First-principles data

crystal & symmetry & system & method & remark & result \\
\hline
Ta$_2$Nb$_3$N$_5$ & C2/m, #12 & - & PBEsol & - & formation energy -1.15 eV/atom \\
Sn$_2$GeSiO$_8$ & P2/m, #10 & +2.25% (001) biaxial strain & r²SCAN+D3(BJ) & - & hole mass (harmonic mean over directions) 1.717 m_e \\
Zn$_3$PBi & Pmm2, #25 & (001) biaxial strain, ε$_∥$ = +2.4%, ε$_⊥$ = 0 & WC & doubtful & energy relative to the unstrained cell 7.781 meV/atom \\
CaAl$_2$ZrO$_6$ & P4/mmm, #123 & - & PBE & - & elastic constant C13 109.8 GPa; elastic constant C33 357.4 GPa; elastic constant C44 135.5 GPa \\
Sr3CrN3 & P63/m & - & PET-OMat-S (machine-learned potential) & - & volume 20.3 Å³/atom \\
MnPdAgIn & F$\bar{4}$3m, #216 & - & MACE-MPA-0 (machine-learned potential) & without LO-TO splitting & highest zone-center phonon 154 cm-1 \\
W$_4$Pt$_3$ & I4mm, #107 & - & EAM (force field) & doubtful: it relaxed to a cell whose proportions differ from the given one's by over 8% & shear modulus (Hill average) 34.02 GPa; Young's modulus (Hill average) 95.35 GPa; Poisson's ratio (Hill average) 0.401; longitudinal speed of sound in a polycrystal 3.299 km/s; transverse speed of sound in a polycrystal 1.339 km/s; elastic Debye temperature 177.3 K \\
Ta$_2$WN$_3$ & P$\bar{6}$, #174 & - & SCAN & doubtful: it includes the strain energy of another functional's geometry & formation energy -0.83 eV/atom \\